Calculated properties

1. monoclinic ZrO2 (P21/c, monoclinic), O–Ti complex (O_i–Ti_Zr), charge +1, spin 1/2, about C1 symmetry, nucleus: Zr with 8 O at 2.10 to 2.37 Å, 2.2 Å from the atom with the most spin: hybrid DFT (HSE06) (remark: the isotropic part is numerically unsure by about 3 MHz; the isotropic part lacks core polarization) isotropic hyperfine parameter a for zirconium-91 9.44 MHz
2. Hf (P63/mmc, hexagonal), C_i diffusion, fastest diffusion direction, nearly isotropic, p(CH4) = p(H2) = 1 bar, assuming a dilute solution and no compound formation: r2SCAN+rVV10 + harmonic transition-state theory on rescaled r2SCAN geometries and vibrations (remark: the same calculation in r2SCAN missed its lab check on diffusivities; beyond the dilute limit, so only a formal value) base-10 logarithm of the permeability in atoms per meter per second at 100 °C 6.9, base-10 logarithm of the permeability in atoms per meter per second at 400 °C 16.4, base-10 logarithm of the permeability in atoms per meter per second at 800 °C 21.1
3. hydroxylated (0001)-oriented α-Al2O3 slab with 5.1 singly coordinated and 5.1 bridging OH groups per nm², surface Al atom (bonded to 4 O, and to N of the adsorbate; 1.6 Å below the adsorbate-free surface's top heavy atom) beside intact adsorbed aniline, adsorption density 0.73 nm⁻²: HSE06 ΔSCF on r2SCAN+rVV10 geometries (remark: its calibration, in a metal, may not carry over; at best metastable, as a reacted form is lower; a bond of the surface opens) Al 2p3/2 binding energy (referenced to the vacuum level of the adsorbate-free surface, calibrated to one measured line) 80.36 eV
4. OH-terminated m-HfO2(001) (7.6 bridging OH nm⁻²), C atom (in C8H24N4Ta; bonded to 3 H and N; one of 8 alike) of the adsorbed product of the step O-H* + Ta(NMe2)5 → O-Ta(NMe2)4* + HNMe2, adsorption density 0.95 nm⁻²: r2SCAN+rVV10 (remark: the product may have lower forms) distance from C to its nearest bonded H neighbour 1.09 Å, distance from C to its farthest bonded H neighbor 1.10 Å, C–N bond length 1.45 Å, height relative to the topmost heavy atom of the surface before adsorption 4.4 Å
5. HCOOH adsorbed on bare InP(110), coverage 0.68 per nm², intact: ωB97M-V//r2SCAN+rVV10 (remark: the same calculation in r2SCAN+rVV10 missed its lab check) adsorption energy E_ads (negative = exothermic) -0.94 eV
6. gaseous Mo(C2H5)I3: r2SCAN-D4//ωB97X-D3(BJ) (remark: the singlet is spin-contaminated, so the true gap may be twice this) E(singlet) − E(triplet) 41.6 kJ/mol
7. Ge(100)-(2×1), with one H on each dimer atom, recoil ejection of Ge from the surface, kick along the outward normal to the Ge atom, which has 4 Ge-Ge bonds to the surface and lies 2.72 Å below the highest atom, 1.28 nm² cell at 0 K, one trajectory after a recoil of 10.96 eV: r2SCAN molecular dynamics spin moment inside the atomic spheres of the germanium at 9.8 fs 0.00 μB, spin moment inside the atomic spheres of the germanium at 21.07 fs 0.00 μB, spin moment inside the atomic spheres of the germanium at 33.42 fs 0.00 μB, spin moment inside the atomic spheres of the germanium at 46.62 fs 0.00 μB, spin moment inside the atomic spheres of the germanium at 59.82 fs 0.02 μB, spin moment inside the atomic spheres of the germanium at 73.02 fs 0.02 μB
8. MoBr4* + H* → MoBr3* + HBr* step on the (110) facet of tetragonal-phase MoSi2 with Mo/Si termination: harmonic transition-state theory on rev-vdW-DF2 (remark: this method missed its lab check on barriers; the saddle is only one stage's, and another may be higher; DFT didn't follow the whole path; the saddle is mainly another motion than the bond's breaking) log10 of the forward rate coefficient in s⁻¹ per surface site at 200 °C, for unit coverages of the reactants -8.1, log10 of the forward rate coefficient in s⁻¹ per surface site at 300 °C, for unit coverages of the reactants -4.3, log10 of the forward rate coefficient in s⁻¹ per surface site at 400 °C, for unit coverages of the reactants -1.7, log10(k_rev/s⁻¹) at 300 °C, per site at unit coverages 9.1
9. 2H-MoS2 (P63/mmc), N on S's site, net spin 1 μB at charge 0 and 0 μB at charge -1: hybrid DFT (HSE06) (remark: such values missed their lab check) E(q = 0, R_eq of q = -1) − E(q = 0, R_eq of q = 0) 0.03 eV, Huang–Rhys factor for lattice relaxation after the charge-state change -1 → 0, evaluated in charge state 0 0.94, energy of the effective phonon mode at charge 0, 1D configuration coordinate for the 0/-1 transition 29 meV, E(q = -1, R_eq of q = 0) − E(q = -1, R_eq of q = -1) 0.03 eV, Huang–Rhys factor for lattice relaxation after the charge-state change 0 → -1, evaluated in charge state -1 1.0, energy of the effective phonon mode at charge -1, 1D configuration coordinate for the 0/-1 transition 31 meV
10. the reaction HN(CH3)2* → N(CH3)2* + H* on Pt(111): harmonic transition-state theory on r2SCAN+rVV10//rev-vdW-DF2 (remark: the same calculation in rev-vdW-DF2 missed its lab check on barriers) 200 °C forward rate constant, log10(k/s⁻¹) 2.0, 300 °C forward rate constant, log10(k/s⁻¹) 4.0, 400 °C forward rate constant, log10(k/s⁻¹) 5.4, log10(k_rev/s⁻¹) at 300 °C, per site at unit coverages 7.4, log10 of the reactive uptake coefficient per gas-surface collision at T = 300 °C 0.0
11. elementary step CH3OH* → CH2OH* + H* on the Ru(10-15) surface precovered by 2.4 Me-amd nm⁻², 1.69 nm² cell, Me-amd: N,N'-dimethylacetamidinate: harmonic transition-state theory on optB88-vdW//rev-vdW-DF2 (remark: the same calculation in rev-vdW-DF2 missed its lab check on clean surfaces' barriers; any barrier to entering the layer is left out) log10 γ (reaction probability per gas-phase collision with the surface, no blocking by the layer, 300 °C) -3.1
12. amorphous In-Ga-Zn oxide (In:Ga:Zn = 5:1:3), O atom (bonded to 1 In and 2 Zn; to 1 In and 3 Zn without the defect; 3.22 Å from the defect) at an O vacancy with one H 3.8 Å away (charge -1; as H on metal; the missing O was bonded to 1 Ga and 2 Zn; the metals nearest to the vacant site are In at 1.6 Å, In at 1.8 Å, Zn at 1.9 Å, Zn at 3.5 Å and In at 3.6 Å): DFT (r2SCAN) (remark: not checked against measurements; a learned potential made the glass; it may ionize in a larger cell; metals trap two of the electrons, and in HSE06 such forms are almost never as stable as charge +1; without the cell's charged background, about 0.2 eV higher per unit of positive charge; with the core hole its sign may differ) initial-state contribution to the O 1s binding energy shift from the average over O atoms in the defect-free film -0.38 eV, initial-state ΔBE(O 1s) vs. the same atom without the defect -0.21 eV
13. 4H-SiC, Er replacing C, 4H, C k site, +3 charge state, off-center Er, resembling a vacancy–interstitial pair: r2SCAN + T-matrix (remark: not checked against measurements; the defect's scattering is probably a little low; a charged defect's resonance can depend on the cell's size) lowest phonon resonance frequency (sharp or broad resonance) in the scattering phase shifts 2.8 THz
14. Ga_Mo point defect in suspended monolayer 2H-MoSe2: rev-vdW-DF2 thermodynamically stable charge state with the Fermi level at mid-gap 0.00 e
15. heavily Si-doped GaAlAs2 (P-4m2) with 3.12% substitution on the Al sublattice (3.4×10²⁰ cm⁻³), ordered alloy, periodic neutral dopants on -42m-symmetry sites, pristine r2SCAN cell: DFT (r2SCAN) (remark: not checked against measurements) mean Si nearest-neighbour bond length 2.398 Å, displacement of the Si atom from its ideal lattice site 0.00 Å, average first-shell distance around the replaced atom in the undoped lattice 2.454 Å
16. non-crystalline In–Ga–Zn oxide with [In]:[Ga]:[Zn] = 1:3:2, O atom (bonded to 1 Ga and 2 Zn; 3.98 Å from the defect) at an O vacancy holding one H (charge -1; as H on metal; the missing O was bonded to 2 Ga and 1 Zn; nearest metals Ga at 1.5 Å, Ga at 1.6 Å, Zn at 2.0 Å, Ga at 3.5 Å and Zn at 3.5 Å): HSE06 on r2SCAN geometries (remark: such values missed their lab check; a learned potential made the glass; metals trap two of the electrons, and in HSE06 such forms are almost never as stable as charge +1) oxygen-17 quadrupolar coupling C_Q -3.33 MHz
17. C (Fd-3m), B on C's site next to interstitial H, net spin 0 μB at charge 0 and 1 μB at charge -1: DD-r2SCAN (remark: the pair isn't bound at some charges; one vibration describes it poorly; from an extrapolated curve; such values missed their lab check) Huang–Rhys factor for lattice relaxation after the charge-state change 0 → -1, evaluated in charge state -1 21
18. gaseous AlCl2(Me-amd), name: dichloro(N,N'-dimethylacetamidinato)aluminium: CCSD(T)//ωB97X-D3(BJ) (remark: not checked against measurements; the ion is at best metastable; a dipole-bound anion wouldn't show in this basis) adiabatic electron affinity -0.08 eV
19. freestanding (001)-oriented monoclinic ZrO2 (P21/c) thin film with a thickness of 6 cation layers, unpassivated slab, 2×1 in-plane supercell, 1 Ca in place of Zr and 1 missing O per 54 Å², dopants in the second cation plane: r2SCAN+rVV10 (remark: not checked against measurements; includes a move of the O vacancy to the surface) mean effective co-ordination number of calcium 6.4, mean distance from Ca to its bonded neighbours 2.353 Å, mean Ca Bader charge 1.58 e, shortest Ca–vacancy distance d(Ca–V_O) 4.11 Å, mean Δ(bond vector) far from dopants 0.01 Å
20. monoclinic Ga2O3, Au replacing Ga, Ga site with 6 O ligands, mean bond length 2.00 Å, net spin moment 1 μB when the charge is -1 and 0 μB when it is -2: DFT (r2SCAN) (remark: it has rearranged away from the named sites; one vibration describes it poorly; from an extrapolated curve; such barriers missed their lab check, and real ones can be far lower) Marcus activation energy for electron capture by the defect in charge state -1 0.25 eV
21. tetragonal (P42/nmc) ZrO2 with Sc on 6.25% of the cation sites and Cl on 3.12% of the anion sites, stress-free, one quasi-random Zr30Sc2O62Cl2 cell: HSE06 on r2SCAN+rVV10 geometries (remark: not checked against measurements; the tetragonal cell is distorted, and is tetragonal only on average) calculated bandgap energy (counting any defect levels) 5.19 eV
22. hydroxylated cubic bixbyite In2O3(111) (3.4 bridging OH/nm²), Mo atom (in F5Mo; bonded to 5 F, and to O of the surface) of reacted MoF6 (split into F5MoO (with O from the slab, on In) and F (on In)), adsorption density 0.56 nm⁻²: PBEsol ΔSCF on r2SCAN+rVV10 geometries (remark: its lab check passed, but had no case like this; its calibration, in a metal, may not carry over; other products may be lower; less sure, as electrons probably drifted into a level that the hole pulls down; functionals disagree widely; less sure for a transition metal in a compound) Mo 3d5/2 binding energy (referenced to the vacuum level of the adsorbate-free surface, calibrated to one measured line) 237.39 eV
23. wurtzite AlN (P63mc), Hf on Al's site next to Zr on Al's site, charge +1, spin 1/2, about C1 symmetry, nucleus: Al with 4 N at 1.86 to 1.90 Å, 3.15 Å from the atom with the most spin: PBEsol on HSE06 geometries ²⁷Al quadrupolar coupling constant -3.97 MHz, integrated spin magnetization in the atom's Voronoi volume 0.004 electrons
24. amorphous In-Zn oxide (In:Zn = 1:2), O atom (bonded to 3 Zn; 1.67 Å from the defect) at interstitial H (charge -1; as a hydroxyl; nearest metals Zn at 2.2 Å, Zn at 2.5 Å, Zn at 2.6 Å, In at 2.8 Å and In at 2.9 Å): DFT (r2SCAN) (remark: such values missed their lab check; a learned potential made the glass; it may ionize in a larger cell; metals trap two of the electrons, and in HSE06 such forms are almost never as stable as charge +1) oxygen-17 quadrupolar coupling C_Q 4.47 MHz, asymmetry parameter of the nuclear quadrupole interaction 0.38